DFT results

Crystal & Symmetry & Case & Method & Remark & ¹⁷O HFC principal value Aii (lowest in magnitude) [MHz] & Oxygen-17 hyperfine interaction tensor eigenvalue with the middle absolute value [MHz] & Largest-magnitude principal value of the ¹⁷O hyperfine tensor [MHz] & Core spin-polarisation contribution to A_iso(¹⁷O) [MHz] \\
\hline
monoclinic hafnium(IV) oxide & P2_1/c & S_O-Y_Hf pair, charge 0, spin 1/2, on the O site with 3 Hf at a mean 2.08 Å, about C1 symmetry, nucleus: O with 3 Hf at 2.06 to 2.24 Å and 1 S at 2.35 Å, 2.35 Å from the atom with the most spin & HSE06 & this charge is never the stable one & -7.32 & -8.14 & -149 & 40.4 \\
α-aluminum(III) oxide & - & C_O-Y_Al pair, charge +3, spin 1/2, about C1 symmetry, nucleus: O with 1 C at 1.41 Å, 2 Al at 1.91 to 2.11 Å and 1 Y at 2.39 Å, 1.41 Å from the atom with the most spin & HSE06 & - & 4.28 & 5.69 & -33.5 & 8.63 \\
HfZrO4 & Pc & La on Hf's site next to Ta on Hf's site, polar orthorhombic phase, Hf and Zr in alternate (001) planes, charge +1, spin 1/2, about C1 symmetry, nucleus: O with 1 O at 2.08 Å, 1 Hf at 2.10 Å, 1 Zr at 2.10 Å and 1 La at 2.32 Å, with the most spin & HSE06 & a lower, rearranged state exists & 26.1 & 27.1 & -232 & 74.0 \\
α-quartz silicon(IV) oxide & - & Mg_Si-Cu_i pair, charge +2, spin 3/2, about C1 symmetry, nucleus: O with 1 Si at 1.68 Å and 1 Mg at 1.93 Å, 3.18 Å from the atom with the most spin & HSE06 & - & 28.1 & 28.3 & -100 & 35.6 \\
cubic yttrium sesquioxide & - & Hf_Y-v_Y pair, charge -1, spin 1/2, on the Y site with 6 O at a mean 2.28 Å and the Y site with 6 O at a mean 2.28 Å, about C1 symmetry, nucleus: O with 4 Y at 2.27 to 2.37 Å, 2.76 Å from the atom with the most spin & HSE06 & this charge is never the stable one & 1.31 & 1.36 & -21.2 & 6.25 \\